Simulation summary

formula  symmetry  method  theoretical band gap [eV]
Sr6YGa(BO3)6  R-3  hybrid DFT (HSE06)  6.46